DFT results

We ran GGA-PBEsol on MgZn2O3 (P3m1) (-3% uniaxial strain along [1-100]) and found that its me* is 0.22 m_e.